First-principles data

Calculations on As at the Al position (As<sub>Al</sub>) in wurtzite aluminum nitride (q = -2, with off-site relaxation of the arsenic atom) with r2SCAN meta-GGA yield a distance from As to N (the 2 nearest N among the neighbors of As and of its starting site) of 2.01 Å, a stretching force constant between As and N (the 2 nearest N among the neighbors of As and of its starting site) of 7.2 eV/Å², a distance from As to N (the 3rd nearest N among the neighbors of As and of its starting site) of 2.50 Å, a stretching force constant between As and N (the 3rd nearest N among the neighbors of As and of its starting site) of 1.2 eV/Å², a distance from As to N (the 4th nearest N among the neighbors of As and of its starting site) of 2.85 Å and a stretching force constant between As and N (the 4th nearest N among the neighbors of As and of its starting site) of 2.4 eV/Å². With GGA-PBEsol, we obtain for As at the B position (As<sub>B</sub>) in c-boron nitride (neutral charge state) (remark: from a small supercell, whose images affect the defect strongly) a distance from As to N (the 3 nearest N) of 1.81 Å, a stretching force constant between As and N (the 3 nearest N) of 18.9 eV/Å², a distance from As to N (the 4th nearest N) of 1.94 Å and a stretching force constant between As and N (the 4th nearest N) of 6.2 eV/Å². With r2SCAN meta-GGA, we obtain for As at the In position (As<sub>In</sub>) in wurtzite indium nitride in P6<sub>3</sub>mc (in the q = +2 charge state) a distance from As to N (the 4 nearest N) of 1.86 Å and a stretching force constant between As and N (the 4 nearest N) of 10.1 eV/Å².